Simulation summary

1. clean NiAl(110) surface, Cl atom (bonded to Al and 2 Ni of the surface) of adsorbed atomic Cl, coverage = 1.08/nm2: r2SCAN+rVV10 interatomic distance of the Cl-Al bond (adsorbate to substrate) 2.31 angstrom, interatomic distance of the Cl-Ni bond (adsorbate to substrate) 2.46 angstrom, height along the surface normal, measured from the adsorbate-free slab's topmost heavy atom 1.7 angstrom
2. clean (010)-oriented NiSi surface (Pnma convention, b shorter than a and c), Cl atom (bonded to Al, and to Si of the surface) of intact adsorbed AlMe2Cl, coverage = 0.89/nm2: r2SCAN+rVV10 (remark: the thin slab distorts; the surface is metastable, as it has a lower form; at best metastable, as a reacted form is lower) d(Cl–Al) 2.46 angstrom, interatomic distance of the Cl-Si bond (adsorbate to substrate) 2.23 angstrom, height along the surface normal, measured from the adsorbate-free slab's topmost heavy atom 2.1 angstrom
3. a-Al₂O₃ (7.2 F/nm²), Cl atom (bonded to Al, and to Al of the surface) of intact adsorbed AlMe2Cl, coverage = 0.90/nm2: r2SCAN+rVV10 (remark: one small patch, and a learned potential made the glass; the surface is metastable, as it has a lower form; a bond of the surface opens) d(Cl–Al) 2.34 angstrom, interatomic distance of the Cl-Al bond (adsorbate to substrate) 2.30 angstrom, height along the surface normal, measured from the adsorbate-free slab's topmost heavy atom 0.6 angstrom
4. alpha-quartz SiO₂(0001) bearing 9.7 geminal silanol groups per square nanometer, Cl atom (bonded to Al; accepting an H bond from O) of intact adsorbed AlMe2Cl, coverage = 0.70/nm2: r2SCAN+rVV10 d(Cl–Al) 2.20 angstrom, H···acceptor distance of the hydrogen bond accepted from O 2.11 angstrom, height along the surface normal, measured from the adsorbate-free slab's topmost heavy atom 1.9 angstrom
5. bare Mo(110), Cl atom (bonded to Al) of intact adsorbed AlCl3, coverage 0.89 per nm²: r2SCAN+rVV10 (remark: at best metastable, as a reacted form is lower) d(Cl–Al) 2.11 angstrom, height along the surface normal, measured from the adsorbate-free slab's topmost heavy atom 4.2 angstrom
6. bare RuAl(110), Cl atom (bonded to Al) of intact adsorbed AlCl3, coverage 1.00 per nm²: r2SCAN+rVV10 (remark: at best metastable, as a reacted form is lower) d(Cl–Al) 2.16 angstrom, height along the surface normal, measured from the adsorbate-free slab's topmost heavy atom 2.9 angstrom
7. pristine ruthenium (0001) substrate, Cl atom (in CH3AlCl; bonded to Al, and to Ru of the surface) of reacted AlMeCl2 (split into CH3AlCl (on Ru) and Cl (on Ru)), coverage = 0.99/nm2: r2SCAN+rVV10 (remark: other products may be lower) d(Cl–Al) 2.31 angstrom, interatomic distance of the Cl-Ru bond (adsorbate to substrate) 2.47 angstrom, height along the surface normal, measured from the adsorbate-free slab's topmost heavy atom 2.5 angstrom
8. pristine copper (111) substrate, Cl atom (bonded to Al) of intact adsorbed AlCl3, coverage = 1.14/nm2: r2SCAN+rVV10 d(Cl–Al) 2.11 angstrom, height along the surface normal, measured from the adsorbate-free slab's topmost heavy atom 3.3 angstrom
9. O-covered Ir(111) (0.25 ML, fcc sites, 2×2), Cl atom (in AlCl2; bonded to Al, and to Ir of the surface) of reacted AlMeCl2 (split into AlCl2 (on Ir and O) and CH3 (on O)), coverage = 0.98/nm2: r2SCAN+rVV10 (remark: other products may be lower) d(Cl–Al) 2.25 angstrom, interatomic distance of the Cl-Ir bond (adsorbate to substrate) 2.46 angstrom, height along the surface normal, measured from the adsorbate-free slab's topmost heavy atom 1.3 angstrom
10. pristine aluminum (111) substrate, Cl atom (bonded to Al) of intact adsorbed AlCl3, coverage = 0.91/nm2: r2SCAN+rVV10 d(Cl–Al) 2.11 angstrom, height along the surface normal, measured from the adsorbate-free slab's topmost heavy atom 4.2 angstrom
11. bare AlN(10-10), Cl atom (bonded to Al of the surface) of reacted MoO2Cl2 (split into ClMoO2 (on Al and N) and Cl (on Al)), coverage 1.08 per nm²: r2SCAN+rVV10 (remark: other products may be lower) interatomic distance of the Cl-Al bond (adsorbate to substrate) 2.14 angstrom, height along the surface normal, measured from the adsorbate-free slab's topmost heavy atom 2.1 angstrom